1. silicon(111) with a chromium monosilicide overlayer, with segregated Ti: r2SCAN with HSE06 band edges (remark: this method failed its lab check) ΦBn 0.37 eV, ΦBp 0.75 eV
2. β-Ga2O3(100) with a lanthanum disilicide overlayer: r2SCAN with HSE06 band edges (remark: this method failed its lab check) ΦBn 0.07 eV, ΦBp 4.11 eV
3. germanium(111) with a ZrNi3 overlayer: r2SCAN with HSE06 band edges (remark: this method failed its lab check) ΦBn 0.40 eV, ΦBp 0.26 eV
4. tungsten(110) deposited on lithium gallate (010): r2SCAN+rVV10 with HSE06 band edges (remark: the interface didn't stay intact) ΦBn 1.11 eV